Calculated properties

| Formula | Theory | Remark | Result |
|---|---|---|---|
| TiSi on InGaP2(001) | r2SCAN with HSE06 band edges | this method failed a lab check: a barrier's change between two contacts on one III–V crystal; this method failed a lab check: a barrier's change between two nitrides or other such compounds on Si or Ge | electron Schottky barrier 0.825 eV; hole Schottky barrier 0.909 eV |
| SrHfO3(001)/RuAl(110) interface | r2SCAN+rVV10 with HSE06 band edges | - | electron Schottky barrier 2.31 eV |
| Nb3B4(001) [Immm]/Cr2O3(01-12) [R-3c] | r2SCAN+rVV10 with HSE06 band edges | this method failed a lab check: a barrier's change between two metals on one substrate | electron Schottky barrier 1.58 eV; hole Schottky barrier 2.97 eV |
| Zr2InN(0001) [P63/mmc]/AgInS2(101) [I-42d] | r2SCAN+rVV10 with HSE06 band edges | this method failed a lab check: a barrier's change between two metals on one substrate | electron Schottky barrier 0.113 eV; hole Schottky barrier 1.34 eV |
| NbSe2(0001) [P63/mmc]/SrZnO2(001) [Pnma] | r2SCAN+rVV10 with HSE06 band edges | this method failed a lab check: a barrier's change between two metals on one substrate | electron Schottky barrier 2.53 eV; hole Schottky barrier 1.33 eV |
| Ir(111) on ZrO2(111) (baddeleyite structure) | r2SCAN+rVV10 with HSE06 band edges | - | electron Schottky barrier 1.93 eV |
| NbN(100) [Fm-3m]/ErNiSb(100) [F-43m] | r2SCAN+rVV10 with HSE06 band edges | this method failed a lab check: a barrier's change between two metals on one substrate; 4f levels left out | electron Schottky barrier 0.0738 eV; hole Schottky barrier 0.323 eV |
| W2C(010) [Pbcn]/BN(110) [F-43m] | r2SCAN+rVV10 with HSE06 band edges | this method failed a lab check: a barrier's change between two metals on one substrate | electron Schottky barrier 3.23 eV; hole Schottky barrier 2.56 eV |
| TbAs(100) [Fm-3m]/YInO3(10-10) [P63cm] | r2SCAN+rVV10 with HSE06 band edges | this method failed a lab check: a barrier's change between two metals on one substrate; 4f levels left out | electron Schottky barrier 0.410 eV; hole Schottky barrier 3.16 eV |
| P6/mmm YSi2(10-10) on P4/nmm ThOS(001) | r2SCAN+rVV10 with HSE06 band edges | this method failed a lab check: a barrier's change between two metals on one substrate | electron Schottky barrier -0.0300 eV; hole Schottky barrier 1.88 eV |
| Pt(111) [Fm-3m]/AlTaO4(010) [Pbcn] | r2SCAN+rVV10 with HSE06 band edges | this method failed a lab check: a barrier's change between two metals on one substrate | electron Schottky barrier 1.84 eV; hole Schottky barrier 3.14 eV |
| Ag(110)–ML GaS interface | r2SCAN+rVV10 with HSE06 band edges | this method failed a lab check: a barrier's change between two contacts, against spectra | electron Schottky barrier 0.395 eV; hole Schottky barrier 2.88 eV |